Simulation summary

- cubic LuC in Fm-3m, No. 225, wavelength: 633, thickness: 10: r2SCAN meta-GGA color coordinate a* 1, color coordinate b* 3, C*ab 4, total solar absorptance of a smooth, flat surface 21 %, visible light transmittance of a film 10 nm thick 54 %, photon-energy span of the hyperbolic band 0.00 eV
- Re8OsPt in P-3m1: r2SCAN meta-GGA crystal density 21.31 g/cm3, energy relative to competing phases 16 meV/atom, E_coh 7.53 eV per atom, D(EF) 0.61 per eV per atom